{"compound": "AlH(N(CH₃)₂)* → AlH* + N(CH₃)₂* on the Al-terminated Al₃Ta(110) surface", "method": "harmonic transition-state theory on RPBE//rev-vdW-DF2", "log10(kf/s⁻¹) at 200 °C": 2.7, "log10(kf/s⁻¹) at 300 °C": 4.5, "log10(kf/s⁻¹) at 400 °C": 5.8, "log10 of the site-normalized backward rate constant in s⁻¹ at unit coverages, 300 °C": 8.5}
{"compound": "cyclo[C(CH₃)N(CH₃)SiHN(CH₃)]* → cyclo[C(CH₃)N(CH₃)SiN(CH₃)]* + H* on Ir(111)", "method": "harmonic transition-state theory on r2SCAN+rVV10//rev-vdW-DF2", "remark": "the same calculation in rev-vdW-DF2 missed its lab check on barriers", "log10(kf/s⁻¹) at 200 °C": 1.3, "log10(kf/s⁻¹) at 300 °C": 3.4, "log10(kf/s⁻¹) at 400 °C": 4.9, "log10 of the site-normalized backward rate constant in s⁻¹ at unit coverages, 300 °C": 4.6}
{"compound": "SiH₂Cl* → SiH₂* + Cl* on the Si-terminated C54-TiSi₂(111) surface", "method": "harmonic transition-state theory on optB88-vdW//rev-vdW-DF2", "remark": "the same calculation in rev-vdW-DF2 missed its lab check on barriers", "log10(kf/s⁻¹) at 200 °C": 10.9, "log10(kf/s⁻¹) at 300 °C": 11.2, "log10(kf/s⁻¹) at 400 °C": 11.4, "log10 of the site-normalized backward rate constant in s⁻¹ at unit coverages, 300 °C": 11.5}
{"compound": "elementary step cyclo[C(CCH)CHCHCHCH]* → cyclo[C(CCH)CCHCHCH]* + H* on the Al/Co-terminated CoAl(110) surface", "method": "harmonic transition-state theory on RPBE//rev-vdW-DF2", "log10(kf/s⁻¹) at 200 °C": 8.6, "log10(kf/s⁻¹) at 300 °C": 9.5, "log10(kf/s⁻¹) at 400 °C": 10.1, "log10 of the site-normalized backward rate constant in s⁻¹ at unit coverages, 300 °C": 7.4}